Computed values

Within DFT (r2SCAN), Hg7S6Te in R-3m is found to have an enthalpy of formation of -0.03 eV atom⁻¹.
Si4AsN3O2 in P1 (P1 chemical order, 42% hetero-pairs) was studied in MACE-MPA-0 (machine-learned potential), where its enthalpy of formation equals -1.28 eV atom⁻¹.
Within DFT (r2SCAN), Zr3Sn3Ta2N2 in Fmmm is found to have an enthalpy of formation of -0.16 eV atom⁻¹.
Within DFT (r2SCAN), HfZrTi2Pd2 in I4/mmm (I4/mmm chemical order, 100% hetero-pairs) is found to have an enthalpy of formation of -0.47 eV atom⁻¹.
TaMoAsSb in Imm2 was studied in DFT (r2SCAN), where its enthalpy of formation equals -0.08 eV atom⁻¹.
Ba3RuSb2O6 in P-3m1 was studied in rMS-RPBEl (remark: doubtful: it includes the strain energy of another functional's geometry), where its enthalpy of formation equals -1.53 eV atom⁻¹.
Within DFT (r2SCAN), Sr2MnNbO6 in Fm-3m is found to have an enthalpy of formation of -3.00 eV atom⁻¹.
P2S2Se in R-3m was studied in rev-vdW-DF2, where its enthalpy of formation equals 0.00 eV atom⁻¹.
Within optPBE-vdW, BaPdLiGa in R3m is found to have an enthalpy of formation of -0.53 eV atom⁻¹.
Ni2AgSn4 in R-3m was studied in DFT-PBEsol, where its enthalpy of formation equals -0.21 eV atom⁻¹.
HfSeTe in I212121 was studied in hybrid DFT (HSE06), where its enthalpy of formation equals -0.89 eV atom⁻¹.
Within hybrid DFT (HSE06), Ta8BP3 in P422 (remark: doubtful: it includes the strain energy of another functional's geometry) is found to have an enthalpy of formation of -0.74 eV atom⁻¹.
Within hybrid DFT (HSE06), La2Y2PtCu3 in Cm (remark: doubtful: it includes the strain energy of another functional's geometry) is found to have an enthalpy of formation of -0.49 eV atom⁻¹.
Within BEEF-vdW, Ga3PAs2 in C2/c is found to have an enthalpy of formation of 0.01 eV atom⁻¹.
Ca2YS3 in P-3m1 was studied in RPA@r2SCAN, where its enthalpy of formation equals -2.41 eV atom⁻¹.
Within DFT (r2SCAN), Ag2CdGeS3Te in P1 is found to have an enthalpy of formation of -0.36 eV atom⁻¹.